When an antiparallel bilayer of H-WTe2 on ZrS2 midway between AbC AcA and AbC BaB stacking (sites lettered from the bottom, anions in capitals, strained to a common lattice) is calculated with optB86b-vdW (remark: not checked against measurements; rough, as the gap is nearly or fully closed; sensitive to the choice of valence shells), the energy relative to AbC AcA stacking is 32.07 meV per unit cell and the interlayer gap Δz between the interfacial atomic planes is 3.285 angstrom. We ran HSE06-D3(BJ) on r2SCAN+rVV10 geometries on an antiparallel bilayer of H-WTe2 on HfS2 in AbC CbC stacking (sites lettered from the bottom, anions in capitals, strained to a common lattice) (remark: not checked against measurements; rough, as the gap is nearly or fully closed; sensitive to the layer spacing, which this method didn't relax) and found that its energy relative to AbC AcA stacking is 140.13 meV per unit cell.